crystal & space group & system & method & remark & result \\
\hline
(110)-oriented WIr$_{2}$Ga surface & P4/mmm & 6.0 Å thick & r²SCAN+SOC & doubtful: it includes the strain energy of another functional's geometry & E$_{surf}$ 2.66 J m⁻² \\
Nb$_{2}$Co$_{2}$GaBi & I-42d & neutral Bi vacancy defect (Vac$_{Bi}$), cell size N$_{atoms}$ = 24 & GGA-PBEsol & - & calculated occupied-unoccupied gap 0.000 eV \\